Computed values

crystal & system & method & remark & segregation energy from the sixth atomic layer to an adatom's place (negative if favourable) [eV] & segregation energy from the sixth atomic layer to the second atomic layer (negative if favourable) [eV] & segregation energy from the sixth atomic layer to the fourth atomic layer (negative if favourable) [eV] \\
\hline
H-terminated GaN(0001)-(2×2) with N adatoms & neutral As atom on N's site, 1.05 nm² supercell & r2SCAN+rVV10 & this method missed its lab check & -3.13 & -3.85 & -0.32 \\
clean GaN(000$\bar{1}$)-(2×2) surface with Ga adatoms & neutral Mg atom on Ga's site, 1.05 nm² supercell & rev-vdW-DF2//r2SCAN+rVV10 & r2SCAN+rVV10 missed its lab check; may include the trapping of the dopant's carrier; the polar slab has an unscreened field & -1.94 & -1.18 & -0.09 \\